Task: estimate the HSE06 hybrid DFT result for Y on Hf's site in monoclinic HfO2 in P21/c (charge +1, spin 1, about C1 symmetry, nucleus: O with 3 Hf at 2.04 to 2.16 Å, 2.7 Å from the atom with the most spin) (remark: a lower, rearranged state exists).
Answer: ¹⁷O isotropic hyperfine coupling constant -6.44 MHz, anisotropic ¹⁷O hyperfine coupling constant b (A∥ = a + 2b) -6.31 MHz, ¹⁷O quadrupolar coupling constant CQ -1.38 MHz, η_EFG 0.62, Voronoi atomic spin population ρ 0.073 electrons and l = 0 projected spin population in the atom's PAW sphere 0.002 electrons

Q: What does scalar-relativistic r²SCAN give for the isolated neutral Li–Kr diatomic system (lowest-energy electronic solution found, vs. two non-interacting atoms) (remark: not checked against measurements)?
A: The V(r = 2.4 Å) is 0.258 eV, the V(r = 2.6 Å) is 0.165 eV, the V(r = 2.8 Å) is 0.113 eV, the V(r = 3 Å) is 0.079 eV and the V(r = 3.25 Å) is 0.046 eV.

Q: What does r²SCAN+rVV10 give for Dy-substituted Pbca HfO2 (antipolar orthorhombic), Dy/(all cations) = 6.25%, compensating O vacancy site fraction = 1.56% (zero stress, one Hf30Dy2O63 special quasirandom structure (SQS)) (remark: not checked against measurements)?
A: The ΔE relative to the polar Pca2_1 phase is -15.4 meV per formula unit.

Q: What does ωB97M-V//ωB97X-D3(BJ) give for the product complex of the gas-phase protolysis CoCp(CO)2 + HCl → CoCl(CO)2 + CpH (total electron spin 0) (remark: not checked against measurements)?
A: The enthalpy minus the summed enthalpies of the isolated reactants, all at 298 K is 16.0 kJ mol⁻¹.

Q: What does r²SCAN+rVV10 give for the reaction O-GaEt2* → O-GaHEt* + CH2=CH2 (β-hydride elimination; following O-H* + GaEt3 → O-GaEt2* + C2H6; the grafted Ga is bonded to one O and one OH of the surface) on α-cristobalite SiO2(101) with single silanols (one OH per surface Si) at 4.9 per nm² (1.63 nm² supercell)?
A: The Bader atomic charge Q(Ga) of the reacting atom in the transition-state structure is 1.42 e and the Bader atomic charge Q(H) of the reacting atom in the transition-state structure is -0.31 e.

Q: What does LDA on r²SCAN+rVV10 geometries give for Y in place of Hf paired with a vacancy of O at the 180° domain wall on (010) in polar orthorhombic (Pca21) HfO2 (with the tetragonal pattern reversed and the polar layers in register, which is locally Pbca, charge +1, defect at (0, 0, 0) and (0.25, -0.25, 0.25) of the non-polar parent's cell, 3-fold O site, one defect per 53 Å² of wall, wall moving with oxygen crossing the cation plane) (remark: not checked against measurements)?
A: The pristine-wall migration barrier for the same area of wall is 0.840 eV.

Task: estimate the rev-vdW-DF2 result for an adsorbed SiH3 layer on the Si-terminated (021) surface of C49-phase TiSi2 (lattice constants a < c < b) (supercell area of 1.36 nm²) (remark: the surface itself rearranges).
Answer: surface work function at 8.1 adsorbates/nm² 4.68 eV and mean Bader partial charge summed over each adsorbate, at 8.1 adsorbates per square nanometer -0.09 e

Task: estimate the r²SCAN+rVV10 result for the reaction O-H* + Hf(NMe2)4 → O-Hf(NMe2)3* + HNMe2 (Hf(NMe2)4 = tetrakis(dimethylamido)hafnium) at a full inhibitor layer of (dimethylamino)trimethylsilane (bound by SiMe3(NMe2) + H* → SiC3H9* + C2H7N; 2.7 per nm²), less one molecule per cell, on OH-terminated amorphous Al2O3 (7.2 OH nm⁻²) (surface cell area 1.11 nm²) (remark: one patch of a glass that a learned potential made; the slab has a lower form).
Answer: length of the reacting H–N bond in the transition-state structure 1.42 Å, length of the reacting Hf–O bond in the transition-state structure 2.22 Å, length of the reacting O–H bond in the transition-state structure 1.13 Å and length of the reacting Hf–N bond in the transition-state structure 2.24 Å

Q: What does PBEsol+SOC + Landauer transport give for Zn at the [1-10]-tilt Σ11 (113) symmetric grain boundary in fcc Ir (taking the place of iridium atoms, 1.17 solute atoms per square nanometre) (remark: the same calculation in r2SCAN missed its lab check on pure metals' clean boundaries; may not be converged)?
A: The increase in resistance-area product over the clean boundary is 0.071 fΩ m², the specific resistance is 0.399 fΩ m², the mean electron reflectivity is 43.6 % and the Landauer conductance divided by cross-sectional area is 1.093 ×10¹⁵ S/m².

Q: What does HSE06 on r²SCAN geometries give for an O atom (bonded to 3 In and 1 Ga; 3.04 Å from the defect) at interstitial H (charge +1; as a hydroxyl; nearest metals In at 2.4 Å, In at 2.6 Å, Ga at 2.9 Å, In at 3.0 Å and Ga at 3.1 Å) in amorphous InGaZnO4 (remark: such values missed their lab check; a learned potential made the glass)?
A: The NQCC C_Q for ¹⁷O is 1.89 MHz.

Task: estimate the LAK on r²SCAN geometries result for an O atom (neighbours Zn at 1.88 Å (which has 4 O), Zn at 1.98 Å (4 O), Ga at 2.09 Å (4 O), Zn at 2.10 Å (4 O); 3.03 Å from the defect) at an O vacancy (charge +1; the missing O was bonded to 1 Ga and 3 Zn; nearest metals Ga at 1.9 Å, Zn at 2.2 Å, Zn at 2.3 Å, Zn at 2.5 Å and Zn at 3.5 Å) in amorphous Ga-Zn oxide (Ga:Zn = 1:2) (remark: not checked against measurements; a learned potential made the glass; it may ionize in a larger cell; this form is never the stable one in HSE06).
Answer: ¹⁷O a_iso -90.0 MHz, smallest-magnitude ¹⁷O A-tensor principal component -82.0 MHz, ¹⁷O hyperfine tensor eigenvalue of second-largest magnitude -82.0 MHz and ¹⁷O hyperfine coupling Azz (largest-magnitude principal value) -106 MHz

Q: What does HSE06 on r²SCAN geometries give for an O atom (bonded to 2 Ga; to 3 Ga without the defect; 1.85 Å from the defect) at an O vacancy (charge +2; the missing O was bonded to 4 Ga; nearest metals Ga at 1.9 Å, Ga at 2.1 Å, Ga at 2.2 Å, Ga at 2.4 Å and Ga at 3.6 Å) in amorphous gallium-zinc oxide (5:1 Ga:Zn) (remark: such values missed their lab check; a learned potential made the glass)?
A: The NQCC C_Q for ¹⁷O is 5.16 MHz.